First-principles data

ZrTeSe4 [No. 12], two-dimensional crystal, 2 monolayers
functional: TM
theoretical lowest direct bandgap: 0.950 eV

PtAu2 [No. 164], (10-10)-oriented surface, film thickness 12.2 Å
functional: GGA-PBEsol
E_surf: 1.41 J/m^2

Cs2HfBr4ClI [No. 107]
functional: r2SCAN meta-GGA
volumetric mass density: 4.509 g cm⁻³
average nearest-neighbor distance: 2.889 angstrom
lattice parameter a: 7.856 angstrom
c-axis length: 11.05 angstrom
average nearest-neighbor distance for bromine atoms: 2.611 angstrom
average nearest-neighbor distance for chlorine atoms: 2.422 angstrom

Ge2Mg2Se2STe [No. 8]
functional: HSE06 hybrid DFT
onset energy of strong light absorption (abs. coeff. 10/μm): 2.200 eV
reflectance (589 nm): 40.38 %
real part of the complex refractive index at 589 nm: 4.473
extinction coefficient κ (λ = 589 nm): 0.235
real part of the complex refractive index at 193 nm: 1.759
extinction coefficient κ (λ = 193 nm): 2.085